{"formula": "breakup of the free negative ion In(O2CH)⁻ into separated In and O2CH⁻ fragments", "xc": "ωB97M-V//ωB97X-D3(BJ)", "remark": "not checked against measurements", "0 K dissociation energy [eV]": 1.30}
{"formula": "gas-phase dissociation MoCp(OH)2⁻ → MoCp(OH) + OH⁻", "xc": "ωB97M-V//ωB97X-D3(BJ)", "remark": "not checked against measurements", "0 K dissociation energy [eV]": 2.84}
{"formula": "the gas-phase dissociation MoO2(NMe2)2⁺ → MoO2(NMe2)⁺ + NMe2", "xc": "ωB97M-V//ωB97X-D3(BJ)", "remark": "not checked against measurements", "0 K dissociation energy [eV]": 3.38}
{"formula": "the gas-phase dissociation WO2Me2⁻ → W(O)Me2⁻ + O", "xc": "ωB97M-V//ωB97X-D3(BJ)", "remark": "not checked against measurements", "0 K dissociation energy [eV]": 7.75}